Calculated properties

| compound | symmetry | case | theory | remark | result |
|---|---|---|---|---|---|
| InGaAl3P5 | Imm2 | +1% biaxial (001) strain at constant perpendicular cell length | GGA-PBEsol | - | energy relative to the unstrained cell 2.404 meV/atom; mean in-plane stress, positive in tension 1.771 GPa |
| AlGaSb2O8 | P2 | +0.5% biaxial strain in the (001) plane | PET-OMat-S (machine-learned potential) | - | energy relative to the unstrained cell 0.560 meV/atom; mean in-plane stress, positive in tension 1.664 GPa |
| 9R-barium metasilicate | - | uniaxially strained by -4.5% along [1-100] | PET-MAD-S 1.6 (machine-learned potential) | - | energy relative to the unstrained cell 19.29 meV/atom; uniaxial stress, positive in tension -11.87 GPa |
| InGa2N3 | I-4m2 | uniaxially strained by -1.5% along [001] | r²SCAN | - | energy relative to the unstrained cell 1.250 meV/atom; uniaxial stress, positive in tension -1.947 GPa |
| CdHgZn2Te4 | Cm | +2% uniaxial strain along [100], other dimensions held | r²SCAN | - | energy relative to the unstrained cell 3.019 meV/atom; uniaxial stress, positive in tension 1.503 GPa |
| MgRhZn | Amm2 | +3% biaxial strain in the (100) plane, other dimensions held | PET-OMAD-S (machine-learned potential) | - | energy relative to the unstrained cell 20.73 meV/atom; mean in-plane stress, positive in tension 7.108 GPa |
| indium gallium zinc oxide | R3m | (11-20) biaxial strain, ε = -1% | GGA-PBEsol | - | energy relative to the unstrained cell 2.068 meV/atom; mean in-plane stress, positive in tension -2.363 GPa |
| Ag2CdSnS4 | Pm | uniaxially strained by +3% along [100] | GGA-PBEsol | - | energy relative to the unstrained cell 3.952 meV/atom; uniaxial stress, positive in tension 1.809 GPa |
| cubic zirconium(III) nitride | - | (111) biaxial strain, ε = -1.6% | HSE | doubtful | energy relative to the unstrained cell 8.007 meV/atom |
| AlB2N3 | I-4m2 | (110) biaxial strain, ε = +1.5% | GGA-PBEsol | - | energy relative to the unstrained cell 5.653 meV/atom; mean in-plane stress, positive in tension 8.250 GPa |
| Mn2CoGe | F-43m | uniaxially strained by +0.75% along [001] | CHGNet 0.3.0 (machine-learned potential) | - | energy relative to the unstrained cell 0.016 meV/atom; uniaxial stress, positive in tension 0.060 GPa |
| Pb4Cd2Se5Te | P-3m1 | (0001) biaxial strain, ε = +0.75% | r²SCAN+SOC | - | energy relative to the unstrained cell 0.782 meV/atom; mean in-plane stress, positive in tension 0.592 GPa |
| NaAg4Br5 | I4/mmm | (001) biaxial strain, ε = -0.8% | vdW-DF-C09 | - | energy relative to the unstrained cell 0.874 meV/atom; mean in-plane stress, positive in tension -0.771 GPa |
| Na3AuO | Pm-3m | +3% biaxial (001) strain at constant perpendicular cell length | BEEF-vdW | - | energy relative to the unstrained cell 7.206 meV/atom; mean in-plane stress, positive in tension 1.957 GPa |
| Ti4Ni4In2BiSb | I-4 | -1.5% biaxial (001) strain at constant perpendicular cell length | r²SCAN | - | energy relative to the unstrained cell 7.919 meV/atom; mean in-plane stress, positive in tension -5.030 GPa |
| Pb3Sn3S4Se2 | P3m1 | uniaxially strained by +2% along [0001] | N12 | - | energy relative to the unstrained cell 0.684 meV/atom; uniaxial stress, positive in tension 0.548 GPa |